First-principles data

orthorhombic TlTh2Te6 (space group No. 71) by r2SCAN+rVV10, for the best-conducting or the mean polarisation (remark: above a zero of ε1 at 1.98 eV that is too damped to count) => lowest plasmon energy for the most conductive or the average polarisation 14.02 eV
orthorhombic BaIrSiP3 (space group No. 63) by r²SCAN => cell volume per atom 20.9 A^3/atom